{"compound": "bare NiSi (010) substrate (Pnma axes, b < a, c)", "system": "N atom (in C3H10AlN; bonded to 3 C and Al) of reacted AlH3(NMe3) (split into C3H11AlN (on Ni and Si) and H (on Si)), coverage 0.89 per nm²", "method": "r2SCAN ΔSCF on r2SCAN+rVV10 geometries", "remark": "not checked against measurements; the thin slab distorts; the surface is metastable, as it has a lower form; other products may be lower; the hole is probably overscreened in this small cell", "core-level N 1s binding-energy shift (relative to N bonded to 3 C and Al in gaseous AlH3(NMe3), after adding the adsorbate-free surface's work function) [eV]": -0.42, "final-state (screening) part of the N 1s shift (relative to N bonded to 3 C and Al in gaseous AlH3(NMe3), after adding the adsorbate-free surface's work function) [eV]": -1.86}
{"compound": "hydroxylated monoclinic HfO2(-111), with 2.3 terminal OH and 2.3 bridging OH per nm²", "system": "surface O atom (bonded to Hf, and to Si of the adsorbate; accepting an H bond from O; level with the adsorbate-free surface's top heavy atom) beside the adsorbed product of the step O-SiMe2(NMe2)* + H2O → O-SiMe2(OH)* + HNMe2 (earlier: SiMe2(NMe2)2 binds at O-H and loses NMe2 as HNMe2), coverage 0.76 per nm²", "method": "r2SCAN+rVV10", "remark": "the product may have lower forms", "bond length d(O-Hf) [Å]": 2.05, "O(surface)-Si(adsorbate) bond distance [Å]": 1.62, "accepted H-bond length (H···acceptor, O donor) [Å]": 2.12}
{"compound": "4H polytype of SiC (P6₃mc) in which tin occupies 1.56% of the carbon sites (7.6×10²⁰ dopants per cm³)", "system": "periodic array of neutral dopants, site beside 4 Si (hexagonal), at the undoped r2SCAN lattice, site symmetry 3m, no spin-orbit coupling", "method": "HSE06 on r2SCAN geometries", "remark": "not checked against measurements; another form is close in energy, and other methods may prefer it; other states lie between the host-like edges", "theoretical gap between occupied and unoccupied bands of the doped supercell at the sampled k-points [eV]": 1.947}
{"compound": "the gas-phase dissociative ionization e⁻ + MoCp2Me2 → MoCp2Me + CH3⁺ + 2 e⁻", "method": "B2GP-PLYP-D3(BJ)//ωB97X-D3(BJ)", "remark": "not checked against measurements", "E_th (thermochemical, 0 K) [eV]": 11.78}